When Ti2CS [P63/mmc] (-2% biaxial strain in the (0001) plane) is calculated with PET-OMat-S (machine-learned potential), the strain energy is 11.21 meV/atom and the ⟨σ<sub>∥</sub>⟩ (tension positive) is -7.391 GPa.
We ran r²SCAN on titanium vanadium carbide (TiVC<sub>2</sub>) [P4/mmm] (on the lattice of TiNbC2) and found that its calculated energy band gap is 0.00 eV.
We ran GGA-PBEsol on ordered PtTe<sub>0.5</sub>S<sub>0.5</sub> [Fmmm] (remark: doubtful) and found that its cell volume per atom is 21.9 A^3/atom.
We ran LAK on MgAgAs-type YAuPb and found that its N(E) within ~0.2 eV of E<sub>F</sub> is 0.025 states/eV per atom.